Task: estimate the r2SCAN+rVV10 result for monoclinic HfVSe₄ (space group No. 10).
Answer: DOS at the Fermi level (SOC included) 0.24 per eV per atom

Task: estimate the r²SCAN result for trigonal RbTlRhF₆ (space group No. 149).
Answer: maximum spin moment within an atomic sphere 0.37 μB

Task: estimate the r2SCAN+U shifted to the HSE06 gap result for monoclinic CaFeGe₂O₆ (space group No. 14).
Answer: calculated E_onset − E_g 1.49 eV, lowest photon energy with direct absorption coefficient α_dir ≥ 10 μm⁻¹ 5.20 eV, α_dir(589 nm) 0.00 per μm and ideal solar cell efficiency for a 0.5 μm thick absorber with direct absorption only 1.8 %

Task: estimate the r²SCAN result for Mn2RhSe4 (space group Cm).
Answer: mean Bader basin volume V_Bader of Mn 11.4 Å^3, mean Bader basin volume V_Bader of Rh 15.5 Å^3 and mean Bader basin volume V_Bader of Se 25.6 Å^3

Q: What does r2SCAN+rVV10 give for rhombohedral BaYSe₂ (space group No. 160)?
A: The mean Bader basin volume V_Bader of Ba is 29.2 Å^3, the mean Bader basin volume V_Bader of Y is 16.1 Å^3 and the mean Bader basin volume V_Bader of Se is 35.0 Å^3.

Q: What does r²SCAN give for AgPtTeO6 (space group C2/c)?
A: The formation energy from the elements is -0.70 eV per atom.

Q: What does r²SCAN give for hexagonal SrRu₂O₆ (space group No. 193)?
A: The average spin moment per Ru atom including induced moments is 2.45 μB.

Q: What does r2SCAN+rVV10 give for monoclinic K₃LaPu₂S₆ (space group No. 12)?
A: The E_hull is 1 meV/atom, the crystal binding energy relative to isolated atoms is 4.79 eV per atom, the volumetric mass density is 4.72 g/cm3 and the energy of formation including the spin-orbit interaction is -2.036 eV per atom.

Task: estimate the r2SCAN+rVV10 shifted to the HSE06 gap result for monoclinic C₁₇H₁₉NO₂ (space group No. 4).
Answer: lowest photon energy with direct absorption coefficient α_dir ≥ 1 μm⁻¹ 3.80 eV, calculated E_onset − E_g 0.02 eV, lowest photon energy with direct absorption coefficient α_dir ≥ 10 μm⁻¹ 3.86 eV, α_dir(589 nm) 0.00 per μm and ideal solar cell efficiency for a 0.5 μm thick absorber with direct absorption only 0.3 %

Task: estimate the r²SCAN result for monoclinic Pd₄CuBi (space group No. 12).
Answer: absorption cross section per unit volume of a small sphere in water from 400 to 700 nm 19 μm²/μm³ and absorption cross section per unit volume of a small sphere in water from 700 to 1350 nm 4.6 μm²/μm³

Task: estimate the r2SCAN+SOC result for monoclinic NaSb (space group No. 14).
Answer: spin-orbit-induced spin splitting in the valence band 0.00 meV, spin-splitting coefficient α_VB 0.00 eV Å, spin-orbit-induced spin splitting in the conduction band 0.00 meV and coefficient α of the linear-in-k spin splitting in the conduction band 0.00 eV Å

Q: What does r²SCAN give for tetragonal SrCu₃Si (space group No. 129)?
A: The 3d orbital population per Cu atom (occupied states) is 9.8, the band center ε_3d − E_F of occupied Cu states is -3.32 eV, the 3p orbital population per Si atom (occupied states) is 3.7 and the band center ε_3p − E_F of occupied Si states is -3.36 eV.